Cd2HgZnTe4 (space group Amm2) by PBEsol+U -> calculated widest band gap in the vicinity of the Fermi level 0.227 eV, calculated energy gap between occupied and unoccupied states 0.227 eV
Na2NiFeF7 (space group Imma), Ga substituting for Ni, 1 in 4 by HSEsol (remark: not the ground state) -> calculated widest band gap in the vicinity of the Fermi level 3.002 eV, calculated energy gap between occupied and unoccupied states 0.000 eV, total magnetic moment per cell 25 μB, maximum atom-resolved spin moment 4.121 μB
AlGa2In4As7 (space group R3m, no. 160), neutral Al_{Ga} defect (site 1 of 2), 56-atom simulation cell by HSE06 -> calculated widest band gap in the vicinity of the Fermi level 0.579 eV, calculated energy gap between occupied and unoccupied states 0.579 eV
MoW3S3Se5 (space group Pm, no. 6), Fe_{Mo} defect, 1 of 4 replaced by HISS -> calculated widest band gap in the vicinity of the Fermi level 0.752 eV, calculated energy gap between occupied and unoccupied states 0.752 eV, total magnetic moment per cell 2 μB, maximum atom-resolved spin moment 2.573 μB